Simulation summary

compound, space group, system, method, remark, result
NiAgCu2, I-4m2, "(100) surface, 5.5 Å film", PBEsol, -, surface energy 1.72 J m⁻²
C15 HfZn₂, Fd-3m, "substitutional vanadium impurity at the Hf site, 1-in-8 replacement", PBEsol, doubtful, substitution energy 0.48 eV
Co, -, "slab model of the (110) surface, thickness ≈ 9 Å, Pd substituted for the outermost Co", PBEsol, -, ⟨dNN⟩ 2.414 Å; distance between the outermost atomic planes 7.650 Å; substituent–host NN distance in the slab 2.556 Å
alpha-AlHO₂, -, "(010) surface, 5.7 Å thick film", HSE06@PBE, -, EA 2.35 eV
CdS₂Zn, P3m1, "(11-20) surface, 3.9 Å thick film", PBE, -, surface energy 0.24 J m⁻²
NS₂Sc₃, Immm, -, MACE-MPA-0 (machine-learned potential), -, transverse sound velocity vt of the polycrystalline aggregate 4.301 km/s; θD from the mean sound velocity 567.2 K
VSSe, P63mc, "sheet, 1 layer", PBE+D3(BJ), doubtful, cleavage energy Ecl 0.61 J m⁻²
chalcopyrite CuInSe2, I-42d, "(110) surface, 4.1 Å film", r2SCAN, -, ⟨dNN⟩ 2.438 Å; separation of the film's two opposite outermost atomic planes 2.711 Å; minimum distance between any two atoms 2.328 Å